Formula  Space group  Case  Method  Result
Hg3ZnTe4  Pm  -3.6% uniaxial strain along [100], other dimensions held  Stillinger-Weber (force field)  energy relative to the unstrained cell 9.217 meV/atom; uniaxial stress, positive in tension -2.535 GPa
B2 MgAu  -  (001) plane strained biaxially by +2.25%, remaining dimensions unchanged  EAM (force field)  energy relative to the unstrained cell 10.65 meV/atom; mean in-plane stress, positive in tension 3.747 GPa
cubic perovskite TaKO₃  -  under uniaxial strain of -1.2% in the [001] direction  PBEsol  energy relative to the unstrained cell 2.559 meV/atom; uniaxial stress, positive in tension -5.495 GPa
SnHf₂Sb₃  P4̄m2, tetragonal  (100)-plane biaxial strain: +0.75%  PET-OMAD-S (machine-learned potential)  energy relative to the unstrained cell 1.146 meV/atom; mean in-plane stress, positive in tension 1.050 GPa
TaMo6  R-3m  +2% biaxial strain in the (0001) plane  EAM (force field)  energy relative to the unstrained cell 16.48 meV/atom; mean in-plane stress, positive in tension 8.211 GPa
B₂NP  R3m, rhombohedral  (0001)-plane biaxial strain: +1.5%  SevenNet-l3i5 (machine-learned potential)  energy relative to the unstrained cell 6.270 meV/atom; mean in-plane stress, positive in tension 7.887 GPa
Ti₂ZrLuP₂  I4mm, tetragonal  (001)-plane biaxial strain: +1.5%  MACE-MPA-0 (machine-learned potential)  energy relative to the unstrained cell 6.535 meV/atom; mean in-plane stress, positive in tension 3.917 GPa
Cs3H2F  Immm  +0.75% biaxial strain in the (001) plane  r2SCAN+D3(BJ)  energy relative to the unstrained cell 0.275 meV/atom; mean in-plane stress, positive in tension 0.198 GPa
TeSe2  R-3m  +2% biaxial strain in the (0001) plane  rev-vdW-DF2  energy relative to the unstrained cell 5.364 meV/atom; mean in-plane stress, positive in tension 1.515 GPa
2H-WSe2  P63/mmc  +4.5% shear strain between [11-20] and [0001]  LDA  energy relative to the unstrained cell 2.477 meV/atom; shear stress 0.863 GPa
rocksalt InN  Fm3̄m, cubic  under uniaxial strain of -3% in the [110] direction  SevenNet-l3i5 (machine-learned potential)  energy relative to the unstrained cell 8.645 meV/atom; uniaxial stress, positive in tension -7.214 GPa
TiSn₄S₄Se₆  P3m1, trigonal  (0001)-plane biaxial strain: +0.75%  rVV10  energy relative to the unstrained cell 1.002 meV/atom; mean in-plane stress, positive in tension 0.848 GPa